[r2SCAN molecular dynamics] bare Si(100)-p(2×2) surface with asymmetric dimers, one impact of a neutral 25 eV H atom, θi = 0° from the normal, aim point 0.1 Å off the topmost Si, impact parameter b = 0.10 Å (top Si) and 1.82 Å (Si, 1.4 Å deep), T_slab = 0 K (remark: not checked against measurements; the pseudopotentials make the closest collision's repulsion too low; one trajectory, not a mean): kinetic energy of the scattered H = 21.42 eV, fraction of incident energy retained by the reflected H = 85.7 %, polar exit angle θf of scattered H, measured from the normal = 19 degrees, scattering angle of reflected H relative to the incident direction = 161 degrees
[r2SCAN molecular dynamics] clean m-HfO2(-111), one impact of a neutral 25 eV H atom, incident along the normal, aimed at a point 0.1 Å from the highest Hf atom, on a line that passes 1.69 Å from O at the top and 0.10 Å from Hf 0.9 Å below the top, slab at 0 K (remark: not checked against measurements; one trajectory, not a mean): kinetic energy of the scattered H = 24.43 eV, fraction of incident energy retained by the reflected H = 97.7 %, polar exit angle θf of scattered H, measured from the normal = 19 degrees, scattering angle of reflected H relative to the incident direction = 161 degrees